reduced-density amorphous InGaZnO4 (ρ = 5.24 g cm⁻³), O atom (bonded to 1 In and 2 Zn at 1.86 to 2.11 Å), defect-free, quenched sample 3
functional: LAK on r²SCAN geometries
remark: such values missed their lab check; a learned potential made the glass
quadrupole coupling C_Q of ¹⁷O: 3.14 MHz

a-InGaZnO (In:Ga:Zn = 2:2:1), O atom (bonded to 1 In, 2 Ga and 1 Zn; 2.75 Å from the defect) at interstitial H (charge -1; as H on metal; nearest metals Ga at 1.6 Å, In at 2.7 Å, Zn at 2.8 Å, In at 3.1 Å and Ga at 3.5 Å)
functional: r²SCAN
remark: such values missed their lab check; a learned potential made the glass; usually not the lowest form at this charge; includes a lasting rearrangement of the glass; the sign means little, as η is near 1
quadrupole coupling C_Q of ¹⁷O: -1.99 MHz
field-gradient asymmetry η: 0.97

amorphous In-Ga oxide (In:Ga = 1:5), O atom (bonded to 3 Ga; 2.75 Å from the defect) at an O vacancy holding one H (charge +1; as H on metal; the missing O was bonded to 3 Ga; nearest metals Ga at 1.8 Å, Ga at 2.2 Å, Ga at 2.3 Å, Ga at 2.8 Å and Ga at 3.4 Å)
functional: HSE06 on r²SCAN geometries
remark: such values missed their lab check; a learned potential made the glass
quadrupole coupling C_Q of ¹⁷O: 6.11 MHz

amorphous In-Ga-Zn oxide (In:Ga:Zn = 2:1:2), O atom (bonded to 2 In and 2 Zn; 3.35 Å from the defect) at interstitial H (charge -1; as a hydroxyl; nearest metals Zn at 2.3 Å, Zn at 2.4 Å, In at 2.5 Å, In at 2.7 Å and In at 3.3 Å)
functional: r²SCAN
remark: such values missed their lab check; a learned potential made the glass; metals trap two of the electrons, and in HSE06 such forms are almost never as stable as charge +1; includes a lasting rearrangement of the glass; the sign means little, as η is near 1
quadrupole coupling C_Q of ¹⁷O: -2.49 MHz
field-gradient asymmetry η: 0.98

a-InGaZnO (In:Ga:Zn = 1:3:2), O atom (bonded to 2 In and 1 Zn at 1.99 to 2.09 Å), defect-free, quenched sample 2
functional: HSE06 on r²SCAN geometries
remark: such values missed their lab check; a learned potential made the glass
quadrupole coupling C_Q of ¹⁷O: 6.27 MHz

a-InGaZnO (In:Ga:Zn = 1:1:2), O atom (bonded to 1 In, 1 Ga and 2 Zn; 2.91 Å from the defect) at an O vacancy (charge 0; the missing O was bonded to 1 Ga and 2 Zn; nearest metals Ga at 1.5 Å, Zn at 1.6 Å, Zn at 2.0 Å, Zn at 3.5 Å and Zn at 3.6 Å)
functional: r²SCAN
remark: such values missed their lab check; a learned potential made the glass
quadrupole coupling C_Q of ¹⁷O: 1.93 MHz
field-gradient asymmetry η: 0.34

a-InGaZnO (In:Ga:Zn = 3:1:1), O atom (bonded to 3 In; 2.98 Å from the defect) at interstitial H (charge -1; as a hydroxyl; nearest metals In at 2.6 Å, In at 2.6 Å, In at 3.2 Å, Ga at 3.3 Å and Zn at 3.7 Å)
functional: LAK on r²SCAN geometries
remark: such values missed their lab check; a learned potential made the glass; metals trap two of the electrons, and in HSE06 such forms are almost never as stable as charge +1
quadrupole coupling C_Q of ¹⁷O: 4.72 MHz

amorphous Ga-Zn oxide (Ga:Zn = 1:5), O atom (bonded to 2 Ga and 1 Zn; 3.62 Å from the defect) at an O vacancy (charge +2; the missing O was bonded to 1 Ga and 3 Zn; nearest metals Zn at 2.1 Å, Zn at 2.2 Å, Zn at 2.3 Å, Ga at 2.4 Å and Zn at 3.5 Å)
functional: r²SCAN
remark: such values missed their lab check; a learned potential made the glass; includes a lasting rearrangement of the glass
quadrupole coupling C_Q of ¹⁷O: 4.00 MHz
field-gradient asymmetry η: 0.66

a-InGaZnO (In:Ga:Zn = 5:1:3), O atom (bonded to 3 In and 1 Zn; 3.52 Å from the defect) at interstitial H (charge -1; as H on metal; nearest metals Zn at 1.7 Å, In at 2.0 Å, In at 3.0 Å, Zn at 3.1 Å and In at 3.5 Å)
functional: LAK on r²SCAN geometries
remark: such values missed their lab check; a learned potential made the glass; usually not the lowest form at this charge
quadrupole coupling C_Q of ¹⁷O: 0.68 MHz

a-InGaZnO (In:Ga:Zn = 2:1:1), O atom (bonded to 3 In and 1 Zn; to 2 In, 1 Ga and 1 Zn without the defect; 2.66 Å from the defect) at interstitial H (charge -1; as H on metal; nearest metals In at 1.8 Å, Zn at 1.9 Å, Zn at 1.9 Å, Zn at 2.3 Å and Ga at 3.2 Å)
functional: r²SCAN
remark: such values missed their lab check; a learned potential made the glass; usually not the lowest form at this charge; the sign means little, as η is near 1
quadrupole coupling C_Q of ¹⁷O: -3.62 MHz
field-gradient asymmetry η: 0.99

a-InGaZnO (In:Ga:Zn = 4:2:3), O atom (bonded to 1 In, 1 Ga and 1 Zn; 2.79 Å from the defect) at an O vacancy (charge 0; the missing O was bonded to 2 In, 1 Ga and 1 Zn; nearest metals In at 1.7 Å, Zn at 1.9 Å, In at 2.5 Å, Ga at 2.6 Å and Zn at 3.5 Å)
functional: r²SCAN
remark: such values missed their lab check; a learned potential made the glass; it may ionize in a larger cell
quadrupole coupling C_Q of ¹⁷O: 5.14 MHz
field-gradient asymmetry η: 0.62